Formula & Space group & Theory & Net moment [μB per atom] \\
\hline
violet tungsten oxide & P2/m, no. 10 & vdW-DF2 & 0.00 \\